First-principles data

| Formula | Space group | System | Method | Remark | Surface energy γ [J m⁻²] |
|---|---|---|---|---|---|
| chalcopyrite CuAlS2 | I-42d | (110) surface, 3.8 Å film | PW91+U | doubtful: it includes the strain energy of another functional's geometry | 0.4 |